* LiBeSi₂P (space group P3m1), temperature: 300, carriers: holes, doping: 19: DFT (r2SCAN) longitudinal modulus, as AMSET was given it 180 GPa
* KNbN2 (space group Pna21): strained cells' stresses (r2SCAN) longitudinal modulus, as AMSET was given it 97 GPa
* La₂GeI₂ (space group R-3m), temperature: 300, bands: hse06, carriers: holes, doping: 19: strained cells' stresses (r2SCAN+rVV10) longitudinal modulus, as AMSET was given it 43 GPa
* Cs₂LiBiBr₆ (space group Fm-3m), temperature: 300, bands: hse06, carriers: holes, doping: 19: strained cells' stresses (r2SCAN+rVV10) longitudinal modulus, as AMSET was given it 37 GPa
* RbCuPdSe₅ (space group P2₁/m): strained cells' stresses (r2SCAN) longitudinal modulus, as AMSET was given it 45 GPa
* BeO (space group Pnnm), temperature: 300, bands: hse06, carriers: holes, doping: 19: strained cells' stresses (r2SCAN) longitudinal modulus, as AMSET was given it 432 GPa
* Li₂CoRhS₄ (space group P-3m1), temperature: 300, bands: hse06, carriers: holes, doping: 19: strained cells' stresses (r2SCAN) longitudinal modulus, as AMSET was given it 140 GPa
* tetragonal KN₃, temperature: 300, bands: hse06, carriers: holes, doping: 19: strained cells' stresses (r2SCAN) longitudinal modulus, as AMSET was given it 43 GPa